{"compound": "Zr3AlO", "space_group": "Cmcm, No. 63", "system": "(131)-oriented surface", "method": "r2SCAN", "surface energy [J/m2]": 1.83}
{"compound": "Ag3SbTe3", "space_group": "R3c, No. 161", "system": "(11-20)-oriented surface", "method": "r²SCAN+rVV10", "surface energy [J/m2]": 0.38}
{"compound": "MgHg2O3", "space_group": "Cmc21, No. 36", "system": "(110)-oriented surface", "method": "r2SCAN", "surface energy [J/m2]": 0.69}
{"compound": "Cd2Ti3O8", "space_group": "P63mc, No. 186", "system": "(10-10)-oriented surface", "method": "r2SCAN", "surface energy [J/m2]": 0.96}
{"compound": "27R-SiC", "space_group": "R3m", "system": "(11-23) surface", "method": "r2SCAN", "remark": "may be polar", "surface energy [J/m2]": 3.31, "lab value": "SiC (phase not stated): mean surface energy = 2.8 J/m² (ceramic)"}
{"compound": "Pt8Si2B", "space_group": "C2/m", "system": "(11-3) surface", "method": "r2SCAN", "surface energy [J/m2]": 1.74}
{"compound": "Hg2GeSe4", "space_group": "I-4, No. 82", "system": "(001)-oriented surface", "method": "r²SCAN+rVV10", "surface energy [J/m2]": 0.38}
{"compound": "LaCrTeO6", "space_group": "P-31c, No. 163", "system": "(10-12)-oriented surface", "method": "r2SCAN", "surface energy [J/m2]": 1.16}
{"compound": "kesterite Ag2ZnGeS4", "system": "(101)-oriented surface", "method": "r2SCAN", "surface energy [J/m2]": 0.42}
{"compound": "C12A7 electride (Ca6Al7O16)", "system": "(100)-oriented surface", "method": "r2SCAN", "surface energy [J/m2]": 1.06}
{"compound": "Cd11In", "space_group": "I41/amd, No. 141", "system": "(101)-oriented surface", "method": "r2SCAN", "surface energy [J/m2]": 0.53}
{"compound": "WCo3", "space_group": "P-6m2, No. 187", "system": "(11-24)-oriented surface", "method": "r2SCAN", "surface energy [J/m2]": 2.26}
{"compound": "Y4MgIr", "space_group": "F-43m, No. 216", "system": "(100)-oriented surface", "method": "r2SCAN", "surface energy [J/m2]": 1.14}
{"compound": "TmAgTe2", "space_group": "P-3m1, No. 164", "system": "(10-13)-oriented surface", "method": "r2SCAN", "surface energy [J/m2]": 0.39}
{"compound": "η-carbide-type Zr4Pd2O", "system": "(111)-oriented surface", "method": "PBEsol", "surface energy [J/m2]": 1.91}
{"compound": "InSn2S4", "space_group": "Cmmm, No. 65", "system": "(201)-oriented surface", "method": "r²SCAN+rVV10", "surface energy [J/m2]": 0.38}
{"compound": "CdBe4Te5", "space_group": "I-4m2, No. 119", "system": "(100)-oriented surface", "method": "r²SCAN+rVV10", "surface energy [J/m2]": 0.49}
{"compound": "Sr4CaSi3", "space_group": "I4/mcm, No. 140", "system": "(103)-oriented surface", "method": "r2SCAN", "surface energy [J/m2]": 0.78}
{"compound": "CaZnSeS", "space_group": "P3m1, No. 156", "system": "(20-21)-oriented surface", "method": "r2SCAN", "remark": "may be polar", "surface energy [J/m2]": 0.48}
{"compound": "Ca2Bi2O5", "space_group": "P-1, No. 2", "system": "(11-1)-oriented surface", "method": "r²SCAN+rVV10", "remark": "perhaps lowered by a distortion", "surface energy [J/m2]": 0.70}
{"compound": "Zr2Fe3Si", "space_group": "P63/mmc, No. 194", "system": "(11-23)-oriented surface", "method": "r2SCAN", "surface energy [J/m2]": 2.43}
{"compound": "ZrNb2H6", "space_group": "Immm, No. 71", "system": "(110)-oriented surface", "method": "r²SCAN+rVV10", "surface energy [J/m2]": 1.49}
{"compound": "Pr2Ni3Ge5", "space_group": "Ibam, No. 72", "system": "(101)-oriented surface, no spin", "method": "r2SCAN", "surface energy [J/m2]": 1.12}
{"compound": "SrMg3SnN4", "space_group": "Cm, No. 8", "system": "(001)-oriented surface", "method": "r2SCAN", "remark": "may be polar", "surface energy [J/m2]": 1.35}